compound  symmetry  system  theory  remark  result
barium strontium gold oxide Ba3SrAu2O  C2/m  uniaxial strain ε = +0.5% along [010]  DFT-r2SCAN  -  a-axis length 7.284 Å; lattice parameter b 16.99 Å; unit cell dimension c 4.979 Å; ρ 6.715 g/cm³; nearest-neighbor distance averaged over all atoms 2.885 Å; shortest center-to-vertex distance in the Sr coordination polyhedron 2.490 Å
ordered Sr2Ir2GaSi0.5Ge0.5  I4mm  -  HISS+SOC  -  calculated energy band gap 0.00 eV
Pd2AgSn  Pmmm  -  DFT-r2SCAN  -  formation enthalpy -0.30 eV/atom
C26H18Se2  P-1  at 2 GPa  TASK  doubtful  directionally averaged hole effective mass (harmonic mean) 3.186 m_0